ωB97M-V//ωB97X-D3(BJ) predicts that gaseous IrH(OH)Cl3 has a ground-state spin multiplicity of 3.

GGA-PBEsol predicts that polar Pca2₁ ZrO2 containing Lu on 6.25% of cation sites together with compensating O-site vacancies on 1.56% of O sites ((001) layer under equibiaxial strain of -2%, one Zr30Lu2O63 special quasi-random cell, domain-wall-free switching through Pbcm with oxygen displaced across the cation layers) (remark: the same calculation in r2SCAN+rVV10 missed its lab check; real films switch at far lower fields) has an intrinsic Ec from the steepest slope of the path (forward) of 17.8 MV/cm and an intrinsic switching field from the maximum slope of the energy path, backward of 17.5 MV/cm.

HSE06 predicts that a complex of a silver dopant on a zinc site and a vacancy on the zinc sublattice in wurtzite ZnO in P6_3mc, No. 186 (charge 0, spin 1/2, about Cs symmetry, nucleus: Ag with 4 O at 1.89 to 2.29 Å, part of the defect, 4.58 Å from the atom with the most spin) (remark: transition-metal guests' couplings missed their lab check) has a ¹⁰⁷Ag isotropic hyperfine parameter A_iso of -0.26 MHz and an anisotropic ¹⁰⁷Ag hyperfine constant b (A∥ = a + 2b) of -0.05 MHz.

r2SCAN molecular dynamics predicts that the Mo primary knock-on atom (PKA) in MoS2 (2H polytype, 6-fold S-coordinated, 150-atom supercell at 0 K, r2SCAN+rVV10 lattice constants, recoil along [-0.32 1 -0.68 -0.47], 16° from the nearest bond direction, impact parameter 0.7 Å to the S atom 2.3 Å ahead, single trajectory at a 22.6 eV recoil) has a PKA kinetic energy at t = 766.52 fs of 0.29 eV and a PKA kinetic energy at t = 1146.71 fs of 0.11 eV.

r²SCAN gives a Ga atom (bonded to 4 O; 3.51 Å from the defect) at an O vacancy holding one H (charge -1; as H on metal; the missing O was bonded to 2 Ga and 1 Zn; nearest metals Ga at 1.3 Å, Ga at 1.7 Å, Zn at 2.1 Å, Ga at 3.0 Å and Ga at 3.5 Å) in amorphous indium gallium zinc oxide with an atomic ratio of In:Ga:Zn = 1:4:1 (remark: such values missed their lab check; a learned potential made the glass; metals trap two of the electrons, and in HSE06 such forms are almost never as stable as charge +1) a C_Q(⁷¹Ga) of 17.7 MHz and an electric field gradient asymmetry parameter of 0.57.

PBE0-D3(BJ)//ωB97X-D3(BJ) predicts that the gas-phase dissociative ionization e⁻ + V(NHMe)4 → V(NHMe)3 + NHMe⁺ (rearranged) + 2 e⁻ (remark: not checked against measurements) has a thermochemical threshold at 0 K of 9.16 eV.

HSE06 ΔSCF gives an O atom (bonded to 3 Ga at 1.84 to 1.92 Å; 1.3 Å into the β-Ga2O3 from the interface) in a stack of a-SiO2 on (001)-oriented β-Ga2O3 (remark: atoms' shifts narrowly missed their lab check; one small model of the interface) an O 1s binding energy shift with respect to the average peak position within the β-Ga2O3 of 0.21 eV.

CCSD(T)//ωB97X-D3(BJ) gives the vapor-phase conversion of Ir(CH2CHCH2)(CO)3 into IrH2(CH2CHCH2)(CO)3 via H2 oxidative addition (remark: the same calculation in ωB97M-V missed its lab check on transition metals' reaction enthalpies) a molar reaction enthalpy ΔrH at T = 298 K of -10.8 kJ mol⁻¹.

rev-vdW-DF2 gives W_4/SiO2(101) (α-cristobalite, 2.4 OSiMe3 nm⁻², 2.4 OH nm⁻²) (lowest-lying isomer found, unreacted with the support) (remark: the same calculation in r2SCAN+rVV10 missed its lab check; may include a change of the surface itself; an atom lies within the surface; rests on an intact structure that is metastable against reacting with the surface) an energy gain per atom on clustering of isolated adatoms (positive if clustering is favorable) of 4.06 eV, an energy to remove one atom from the cluster as an isolated adatom of 5.62 eV, an energy per atom relative to the bulk metal of 4.19 eV, a per-atom atomization energy of the supported cluster, to free atoms and the bare surface of 4.55 eV and an energy required to break up into separate 2- and 2-atom clusters on the surface of 5.27 eV.

GGA-PBEsol predicts that zincblende AlN with 2.08% of the anion sites occupied by P (no applied stress or strain, modeled with an Al48PN47 cell) (remark: not checked against measurements) has a relative energy with respect to the wurtzite phase of 41.9 meV per formula unit.

RPBE//rev-vdW-DF2 predicts that the reaction SiH3N(CH3)2* → N(CH3)2* + SiH3* on Co/Si-terminated CoSi(100) precovered with 1.9 (EtCp) per nm² (1.56 nm² cell) (remark: an adsorbed state may be short-lived; it may split as it lands; only an estimate, as no saddle converged) has an Ea from the adsorbed reactant of 0.60 eV.

LAK on r2SCAN geometries gives an O atom (bonded to 1 In and 2 Ga; 3.35 Å from the defect) at an O vacancy (charge 0; the missing O was bonded to 2 In and 1 Ga; nearest metals Ga at 1.7 Å, In at 1.9 Å, In at 2.4 Å, In at 3.0 Å and Ga at 3.1 Å) in non-crystalline In-Ga oxide of metal composition In:Ga = 2:1 (remark: such values missed their lab check; a learned potential made the glass) a ¹⁷O quadrupole coupling C_Q (eQV_zz/h) of 4.67 MHz.

r2SCAN on r2SCAN+rVV10 geometries gives a surface Au atom (bonded to H and 9 Au; 0.1 Å above the adsorbate-free surface's top heavy atom; one of 3 alike) beside the adsorbed product of the step SiH4 → SiH3* + H* on clean Au(111) (at a coverage of 0.86/nm²) (remark: the real surface's full reconstruction is left out; the product may have lower forms) an Au Bader charge (ground state) of 0.01 e and a Bader charge on Au in the core-hole state, including the charge of the hole of 0.32 e.

rev-vdW-DF2 gives a bilayer of GaSe-type GaInS2 (S-In-Ga-S from the bottom) on SnSe2 in AbC AbbA stacking (stacking notation starts at the bottom, capitals mark anions, common in-plane lattice imposed on the layers) (remark: not checked against measurements) an electrostatic potential step Δφ across the slab (vacuum above minus below) of 259.3 mV, an ω_shear (rigid layers) of 16.0 cm^-1 and an interlayer breathing mode frequency in the rigid-layer approximation of 27.1 cm^-1.

G0W0@ωB97X-D3(BJ)//ωB97X-D3(BJ) predicts that gaseous C2H5F (name: fluoroethane) has a binding energy of occupied level 7, counted from the highest, with levels of like energy grouped of 17.4 eV.

PBEsol on r2SCAN geometries predicts that a recoiling O atom in InGaZnO4 (layered, Ga/Zn-ordered structure, axes b < a < c, bonded to 3 In and 1 Zn, 182-atom cell at 0 K, kicked along [-0.12 -1 0.98], 48° from pointing at a bonded neighbour, on a line that passes 0.6 Å from the Ga atom 4.5 Å ahead, one trajectory after a recoil of 15.7 eV) (remark: not checked against measurements) has a total formation energy of the relaxed residual defects of 5.51 eV.